We ran a mean-field microkinetic model on optB88-vdW//rev-vdW-DF2 (worse than guessing on published processes) on thermal atomic layer deposition of Mo on Mo(110) from Mo(C6H6)(CO)3 and CH3CH2OH, with Mo(C6H6)(CO)3 dosed first (doses: 10 Pa for 2 s then 100 Pa for 10 s, with 5 s purges) (remark: this model missed its lab check; the model has no sink for the precursor's carbon, so any that stays limits growth; no growth of Mo, with solid C favoured; that may be false, as this functional puts deposition too far uphill; the lack of growth may be false, as a ligand can't leave in the model) and found that its net Mo growth per cycle (100 °C) is 0.00 atoms/nm² and its net Mo growth per cycle (200 °C) is 0.00 atoms/nm².